Computed values

Q: What does r²SCAN+U+rVV10 give for Co3Si4O10Cl2 [C2/m] (remark: the magnetic order is undecided)?
A: The maximum atomic magnetic moment μ_max is 2.59 μB, the volume magnetization μ0M is 0.46 T and the energy change from FM to the most stable non-FM ordering is 0.0 meV per magnetic atom.

Task: estimate the r²SCAN+rVV10 result for Pb₄Sn₁₁MoTe₁₆ [I4/mmm] (remark: the magnetic order is undecided).
Answer: maximum atomic magnetic moment μ_max 2.85 μB, volume magnetization μ0M 0.04 T and magnitude of the spin polarization at the Fermi level 89 %

Q: What does r²SCAN+rVV10 give for LiPb₄GdTh₆Cl₃₆ [P3] (remark: the magnetic order is undecided)?
A: The maximum atomic magnetic moment μ_max is 6.95 μB, the volume magnetization μ0M is 0.06 T and the energy change from FM to the most stable non-FM ordering is 0.0 meV per magnetic atom.

Q: What does r²SCAN give for Lu₂Ni₁₇ [P6₃/mmc]?
A: The maximum atomic magnetic moment μ_max is 0.64 μB, the volume magnetization μ0M is 0.46 T, the magnitude of the spin polarization at the Fermi level is 68 % and the energy change from FM to the most stable non-FM ordering is 18 meV per magnetic atom.
Experimentally, it has a saturation moment per atom of 0.263 μB (possible nickel contamination, not corrected).

Task: estimate the r²SCAN result for Ni₁₀Pd₆B [Im3̄m].
Answer: maximum atomic magnetic moment μ_max 1.02 μB, volume magnetization μ0M 0.44 T and magnitude of the spin polarization at the Fermi level 73 %

Q: What does r²SCAN+rVV10 give for Ba₈CaAg₃Bi₄O₂₄ [Pm3̄m]?
A: The maximum atomic magnetic moment μ_max is 0.36 μB, the volume magnetization μ0M is 0.03 T, the magnitude of the spin polarization at the Fermi level is 17 % and the energy change from FM to the most stable non-FM ordering is 6 meV per magnetic atom.

Q: What does r²SCAN give for Ti₉C₆Bi₂ [Cm] (remark: the magnetic order is undecided)?
A: The maximum atomic magnetic moment μ_max is 0.11 μB, the volume magnetization μ0M is 0.05 T and the magnitude of the spin polarization at the Fermi level is 15 %.

Q: What does r²SCAN give for Mn₄PtB₄ [Immm]?
A: The maximum atomic magnetic moment μ_max is 3.07 μB, the volume magnetization μ0M is 0.00 T, the magnitude of the spin polarization at the Fermi level is 0.00 % and the energy change from FM to the most stable non-FM ordering is -55 meV per magnetic atom.

Task: estimate the r²SCAN+rVV10 result for V₁₆Mo₁₆O₈₇Te [Cm] (remark: the magnetic order is undecided).
Answer: maximum atomic magnetic moment μ_max 0.88 μB and volume magnetization μ0M 0.00 T

Task: estimate the r²SCAN result for VSn3 [P42/mnm].
Answer: maximum atomic magnetic moment μ_max 1.21 μB, volume magnetization μ0M 0.00 T, magnitude of the spin polarization at the Fermi level 0.00 % and energy change from FM to the most stable non-FM ordering -22.5 meV per magnetic atom

Q: What does r²SCAN give for Al₂₄Ge₅TcO₄₈ [P2/m] (remark: the magnetic order is undecided)?
A: The maximum atomic magnetic moment μ_max is 1.67 μB, the volume magnetization μ0M is 0.04 T and the energy change from FM to the most stable non-FM ordering is 0.0 meV per magnetic atom.

Task: estimate the r²SCAN result for Co2Ir3 [R-3m].
Answer: maximum atomic magnetic moment μ_max 2.08 μB, volume magnetization μ0M 0.00 T, magnitude of the spin polarization at the Fermi level 0.00 % and energy change from FM to the most stable non-FM ordering -68 meV per magnetic atom